Cu3AsSe2S2 [Fmm2] by DFT-r2SCAN → ε_1 at 633 nm 8.5, imaginary part of the dielectric constant at a wavelength of 633 nm 6.9
D024 HfPt3 [P63/mmc, no. 194] by DFT-r2SCAN → ε_1 at 633 nm 17, imaginary part of the dielectric constant at a wavelength of 633 nm 30
LiBaCuAs2 [I-4m2, no. 119] by DFT-r2SCAN → ε_1 at 633 nm 9.1, imaginary part of the dielectric constant at a wavelength of 633 nm 12
Ca8Pd2In [C2/m] by DFT-r2SCAN → ε_1 at 633 nm -8.4, imaginary part of the dielectric constant at a wavelength of 633 nm 9.0
La2ScIr4Sb3 [P-4m2] by DFT-r2SCAN → ε_1 at 633 nm 10, imaginary part of the dielectric constant at a wavelength of 633 nm 13
CoPdRh2O6 [Cmmm] by r²SCAN+U → ε_1 at 633 nm 7.4, imaginary part of the dielectric constant at a wavelength of 633 nm 2.9
Sr3Ga4Al2 [P-6m2, no. 187] by DFT-r2SCAN → ε_1 at 633 nm -2.4, imaginary part of the dielectric constant at a wavelength of 633 nm 13
La2Pd4Ge3Bi [P-4m2] by DFT-r2SCAN → ε_1 at 633 nm -1.6, imaginary part of the dielectric constant at a wavelength of 633 nm 12
CaRh2In2 [P4/mbm, no. 127] by DFT-r2SCAN → ε_1 at 633 nm -1.0, imaginary part of the dielectric constant at a wavelength of 633 nm 14
Sr3Ni2Cu2Sb4 [P-3m1] by r²SCAN+rVV10 → ε_1 at 633 nm 8.1, imaginary part of the dielectric constant at a wavelength of 633 nm 7.3
LiRuGa2 [Fm-3m, no. 225] by DFT-r2SCAN → ε_1 at 633 nm -7.8, imaginary part of the dielectric constant at a wavelength of 633 nm 18
CaPd4ZnAl2 [R-3m, no. 166] by DFT-r2SCAN → ε_1 at 633 nm -6.8, imaginary part of the dielectric constant at a wavelength of 633 nm 11
Pt2CuB [Cmcm] by DFT-r2SCAN → ε_1 at 633 nm 6.9, imaginary part of the dielectric constant at a wavelength of 633 nm 26
La4Ni3Au [Pmm2, no. 25] by DFT-r2SCAN → ε_1 at 633 nm -2.0, imaginary part of the dielectric constant at a wavelength of 633 nm 20
Mg2PtGa8 [P4/mmm, no. 123] by DFT-r2SCAN → ε_1 at 633 nm -27, imaginary part of the dielectric constant at a wavelength of 633 nm 32
AgAuSn2Se4 [Fmm2, no. 42] by r²SCAN+rVV10 → ε_1 at 633 nm 5.7, imaginary part of the dielectric constant at a wavelength of 633 nm 4.6